With LC-ωPBE-D3(BJ)/SMD//B3LYP-D4, we obtain for the Ge–H oxidation reaction of Ge(GeH3)2(OH)-H (a model cluster for germanium) with the HO2⁻ ion in aqueous solution (+3 explicit H2O, 1 M etchant, 1-step oxidation) (remark: this method missed its lab check; the change with temperature is unreliable; B3LYP-D4 and ωB97M-V disagree, so the saddle may be misplaced; ωB97M-V's barriers for Ge and SiGe are far above those from measured etch rates) a log₁₀(k_TST/s⁻¹) per bond (80 °C, [etchant] = 1 M) of -11.1.
Calculations on a free-standing (100) film of 6 cation layers cut from polar orthorhombic (Pca21) ZrO2 (polar axis c, with 2 × (O replaced by 2 F) on each face per 26 Å² cell) with r²SCAN+rVV10 (remark: not checked against measurements) yield a mean nearest-neighbor cation–anion distance in cation layer 1 from the surface (two-face average) of 2.095 Å, a mean nearest-neighbor cation–anion distance in cation layer 2 from the surface (two-face average) of 2.151 Å and a mean nearest-neighbor cation–anion distance in cation layer 3 from the surface (two-face average) of 2.149 Å.
Calculations on P on Se's site in free-standing monolayer 1T-HfSe2 with r²SCAN+rVV10+SOC (remark: a shallow level, mostly set by the cell's size; depends on the cell's size; one charge is never the lowest in HSE06 (negative U); such values missed their lab check) yield a trap level E_t − E_v (0/−1) of 0.19 eV, a trap depth E_c − E_t (0/−1) of 0.59 eV and a charge-state transition energy E(0/-1) on the absolute vacuum scale of -5.53 eV.
Calculations on tetragonal (P42/nmc) HfO2 with Ta on 3.12% of the cation sites and N on 1.56% of the anion sites (stress-free, one quasi-random Hf31TaO63N cell) with LDA (remark: not checked against measurements; the cell is held, and may deform if free) yield an average high-frequency dielectric constant ε_∞ of 5.30.
Calculations on AlFI(a) → AlF(a) + I(a) on NiAl(110)-Al/Ni with rev-vdW-DF2 (remark: this method puts whole depositions too far uphill) yield a reaction energy at infinite separation of the adsorbed species of -0.05 eV.
Calculations on O segregant at the Ti-terminated Ir(111)/TiN(111) coincidence interface (one solute per 1.02 nm² of interface, lattice-matched at 16:13 surface cells with a 13.9° twist, mismatch strain of 0.8% and 0.8% taken up by TiN) with r2SCAN (remark: not checked against measurements; an idealized interface, with no sites tried inside the TiN; the conductor would break within itself first) yield a ΔE_seg^s, bulk Ir substitutional site → TiN fracture surface (negative if segregation is favored) of -7.46 eV.
Calculations on a Sn atom (bonded to 4 N, and to 2 Ru of the surface) of intact adsorbed Sn(NMe2)4 on Ru(0001), with a quarter layer of O in hcp hollows (2×2) (coverage 0.99 per nm²) with RPBE ΔSCF on r²SCAN+rVV10 geometries (remark: not checked against measurements; at best metastable, as a reacted form is lower; a bond of the surface opens) yield a core-level Sn 3d5/2 binding-energy shift (relative to Sn bonded to 4 N in gaseous Sn(NMe2)4, after adding the adsorbate-free surface's work function) of -1.26 eV.
With r²SCAN ΔSCF, we obtain for an O atom (bonded to 2 Ta at 1.81 to 2.03 Å with an angle of 132°; 3.7 Å into the amorphous Ta2O5 from the electrode's outer plane) in a stack of amorphous Ta2O5 between TiN(001) electrodes with 5.2 more O per nm² (remark: atoms' shifts narrowly missed their lab check; one small model of the interface; the oxide's binding energies are probably too high) a Fermi-level-referenced O 1s binding energy (calibrated with one measured line) of 529.91 eV.
With r2SCAN, we obtain for a freestanding 3.98 nm (0001) film of MoP (molybdenum phosphide) [P-6m2, hexagonal] (25 atomic planes, top and bottom surfaces terminated by molybdenum) a Fermi-level DOS per atom of 0.431 states/(eV atom).
Calculations on the reaction CH3* + H* → CH2* + H2(g) (elimination from an adsorbed fragment; the group's H leaves with the other site's H) at two bonded surface atoms (Ga-CH3 and N-H) on otherwise adsorbate-free GaN(10-10) surface (slab model with a 1.32 nm² lateral cell) with HSE06-D3(BJ)//r²SCAN+rVV10 (remark: not checked against measurements) yield an E_act of 4.84 eV.
With r²SCAN+rVV10, we obtain for a metal-ferroelectric-metal stack of (111)-oriented Pca2_1 ZrO2 and Al(111) electrodes at zero bias (single-domain film of 6 cation layers, sharp interfaces, fcc Al electrodes strained to the film lattice, P relative to cubic fluorite) (remark: not checked against measurements) an out-of-plane E-field in the film (negative if depolarizing) of 0.8 MV/cm.
Calculations on (2,4-dimethylpentadienyl)(ethylcyclopentadienyl)ruthenium adsorbed on a full inhibitor layer of acetylacetone (enol) (bound by Hacac → C5H7O2* + ½ H2; 3.4 per nm²), less one molecule per cell, on pristine TiN(100) (1.78 nm² of surface per supercell) with rev-vdW-DF2//r²SCAN+rVV10 (remark: not checked against measurements; its electronic state is in doubt) yield a non-dissociative adsorption energy (negative if bound) of -0.50 eV.
Calculations on an In atom (neighbours O at 2.02, 2.10, 2.12, 2.14 and 2.17 Å; nearest metal Ga at 3.11 Å) in amorphous multicomponent oxide with In, Ga and Zn cations in a mole ratio of 2:1:1 (quenched, defect-free, sample ID 2) with r2SCAN (remark: not checked against measurements; a learned potential made the glass) yield an initial-state indium 1s core-electron binding energy minus its mean value in the film without defects of -0.24 eV.
Calculations on the gas-phase reaction Al(CH3CH(CH2)CH3)2(EtCp) → Al(EtCp) + CH3CH(CH3)CH2CH2CH(CH3)CH3 with rev-vdW-DF2//PBE0-D3(BJ) (remark: not checked against measurements) yield a ΔH_rxn at 298 K of 21.3 kJ mol⁻¹.
Calculations on hydrogen-occupied oxygen vacancy (one H) in a-In-Ga-Zn-O, metal atomic ratio In:Ga:Zn = 1:3:6 (q = +1, d(H–Ga) = 1.60 Å, d(H–Zn) = 2.22 Å, d_min(H···O) = 2.63 Å) with r2SCAN (remark: a learned potential made the glass; this method's wavenumbers just missed their lab check) yield an ω_max of H (harmonic) of 1750 1/cm and a q_Bader(H) of -0.44 e.
Calculations on wurtzite-type GaN with magnesium substituted on 8.33% and hafnium on 8.33% of the cation sites ((0001) thin film under -2% biaxial strain, one quasirandom Ga40Mg4Hf4N48 supercell) with LDA (remark: the same calculation in r2SCAN+rVV10 missed its lab check) yield a high-frequency relative permittivity ε_∞ perpendicular to c of 5.74 and an ε∞ (E ∥ c) of 6.06.
With RPBE-D3//r²SCAN+rVV10, we obtain for CF2 adsorbed on the clean, buckled-dimer Si(100)-p(2×2) surface (molecular adsorption, coverage 0.85 nm⁻²) (remark: the same calculation in r2SCAN+rVV10 missed its lab check) an adsorption energy (negative if bound) of -2.08 eV.
Calculations on the gas-phase dissociation Bi(vinyl)2⁺ → Bi(vinyl)⁺ + C2H3 with ωB97M-V//ωB97X-D3(BJ) (remark: not checked against measurements) yield a dissociation energy at 0 K of 2.65 eV.
Calculations on the aqueous cleavage of the Si-O bond of SiF3-OGe(OH)3 (a cluster model of SiGe's oxide) by water (helped by H3PO4) (plus 3 explicit H2O, etchant conc. 1 M, proceeding associatively) with r²SCAN-D4/SMD//B3LYP-D4 (remark: this method missed its lab check) yield a Gibbs energy of the third reaction intermediate (adduct) minus the summed Gibbs energies of the individual reactants at 25 °C of 15.2 kJ mol⁻¹, a Gibbs free energy change at 25 °C from the separated reactants to transition state 4 (H-transfer step) of 19.7 kJ mol⁻¹, a ΔG(separated reactants → adduct Int4) at 25 °C of 11.1 kJ mol⁻¹, a Gibbs free energy of the fifth intermediate (adduct) relative to the separated reactants at 25 °C of 20.7 kJ mol⁻¹ and a relative Gibbs energy of the post-reaction complex (25 °C, separated reactants as zero) of 20.6 kJ mol⁻¹.
Calculations on gaseous Zr(NMe2)(OiPr)3 with PBE0-D3(BJ) yield a coordination bond length Zr-N, central atom to ligand of 2.043 Å, a coordination bond length Zr-O, central atom to ligand of 1.939 Å, an IAO charge on the central Zr of 1.54 e and a Bader partial charge on the Zr centre of 2.57 e.
Calculations on gaseous GaBr3(SMe2) (name: tribromo(dimethyl sulfide)gallium) with binary-encounter-Bethe (BEB) theory on Hartree-Fock orbitals with an ωB97M-V threshold (remark: not checked against measurements) yield a total ionization cross section at an incident electron energy of 12 eV of 0.927 Å², a total ionization cross section at an incident electron energy of 15 eV of 4.17 Å², a total ionization cross section at an incident electron energy of 20 eV of 9.64 Å², a total ionization cross section at an incident electron energy of 30 eV of 16.8 Å², a total ionization cross section at an incident electron energy of 50 eV of 22.2 Å² and a total ionization cross section at an incident electron energy of 70 eV of 22.9 Å².
Calculations on the reaction [C2H3O2]* + Ru(EtCp)2 → EtCp* + [C2H3O2]Ru(EtCp)* (Ru(EtCp)2 = bis(ethylcyclopentadienyl)ruthenium) at a full inhibitor layer of acetic acid (bound by AcOH → C2H3O2* + ½ H2; 6.7 per nm²) on Cu(111) (clean surface) (supercell area 1.48 nm², p_gas = 10 Pa) with transition-state theory on rev-vdW-DF2//r²SCAN+rVV10 (remark: not checked against measurements; a surface atom is drawn up, over an unknown barrier; from a constrained structure, not a true saddle; with estimated vibrations) yield an Arrhenius activation energy at 250 °C, relative to the adsorbed state of 4.36 eV, a log10 of the rate constant from the adsorbed state in s⁻¹ at 250 °C of -28.2 and a log10 of the reaction probability at 250 °C of -43.7.
With rev-vdW-DF2, we obtain for the reaction Mo((CH3)3CN)(N(CH3)2)* → Mo(N(CH3)2)* + (CH3)3CN* on Si-terminated hexagonal MoSi2(10-11) (remark: this method puts whole depositions too far uphill) a reaction energy at infinite separation of the adsorbed species of -0.40 eV.
With HSE06, we obtain for an adsorbed Cl adatom on a free-standing single puckered layer of SnSe (remark: not checked against measurements) a binding energy of the free neutral atom to the sheet (positive if bound) of 2.07 eV.
With r²SCAN-D4//ωB97X-D3(BJ), we obtain for the gas-phase ion-pair formation e⁻ + Cu(acac)(PF3) → Cu(PF3)⁺ + acac⁻ + e⁻ (acac: acetylacetonato) (remark: not checked against measurements) a thermochemical threshold E_th(0 K) of 8.64 eV.
Calculations on a silver substitutional on gallium in β-gallia [C2/m, monoclinic] (6-fold O-coordinated Ga site, mean distance 2.00 Å, total magnetic moment 0 μB for q = +2 and 1 μB for q = +1) with r2SCAN (remark: one charge would lose its carrier to a band; the host also self-traps holes; such barriers missed their lab check, and real ones can be far lower) yield a height of the crossing point above the initial-state minimum in the configuration coordinate diagram, hole capture at q = +1 of 0.25 eV.
With r²SCAN+rVV10, we obtain for atomic N adsorbed on AlN(0001), with NH2 on three in four of the top Al atoms and NH3 on the rest (coverage 1.00 per nm²) (remark: the slab has an unscreened polarization field; at best metastable, as a reacted form is lower in r2SCAN+rVV10) an adsorbate charge state from Bader charge analysis (net charge, electron gain negative) of -0.56 e, an adsorption-induced change in vacuum level, ΔE_vac of 0.72 eV and a modulus of the adsorbate's Hirshfeld-projected spin magnetic moment of 0.79 Bohr magnetons.
With LAK on r²SCAN geometries, we obtain for an O atom (bonded to 2 In and 1 Zn; 3.13 Å from the defect) at an O vacancy holding one H (charge -1; as H on metal; the missing O was bonded to 2 In and 1 Zn; nearest metals In at 1.4 Å, In at 2.4 Å, Zn at 2.6 Å, Ga at 3.1 Å and In at 3.7 Å) in reduced-density amorphous InGaZnO4 (ρ = 4.75 g cm⁻³) (remark: such values missed their lab check; a learned potential made the glass; metals trap two of the electrons, and in HSE06 such forms are almost never as stable as charge +1) a ¹⁷O quadrupolar coupling constant C_Q of 3.84 MHz.
With optB88-vdW//rev-vdW-DF2, we obtain for BBB(ads) → B2(ads) + B(ads) on Al-terminated Al3Ti(110) (remark: not checked against measurements; the surface itself rearranges) a reaction energy at infinite separation of the adsorbed species of 0.71 eV.
Calculations on Si on Hf's site in HfSiO4 [I41/amd] (charge -1, spin 1/2, about C1 symmetry, nucleus: O with 2 Si at 1.66 to 1.74 Å and 1 Hf at 2.29 Å, 1.74 Å from the atom with the most spin) with PBEsol on HSE06 geometries yield a Fermi contact hyperfine coupling a_iso of ¹⁷O of -66.1 MHz, a ¹⁷O dipolar hyperfine coupling T (A∥ = a_iso + 2T) of -7.51 MHz, an electric quadrupole interaction constant eQV_zz/h of O-17 of -4.67 MHz and a Voronoi atomic spin population ρ of 0.049 electrons.
With r²SCAN+rVV10//rev-vdW-DF2, we obtain for the reaction PF* → F* + P* on Al/Rh-terminated RhAl(110) (remark: the same calculation in rev-vdW-DF2 missed its lab check; the path may rise further; only an estimate, as no saddle converged) an intrinsic activation energy of the surface step, from the adsorbed reactant of 0.21 eV.
Calculations on the gas-phase reaction TiCp2Me2 + NH3 → TiCp2Me(NH2) + CH4 with PBE0-D3(BJ) (remark: not checked against measurements; the barrier from the reactants' complex may be much higher) yield a H_TS − ΣH(separated reactants) at 298 K, one step of 123.8 kJ mol⁻¹ and an activation entropy at 298 K and 1 bar for a single step, relative to separated reactants of -161 J/(mol K).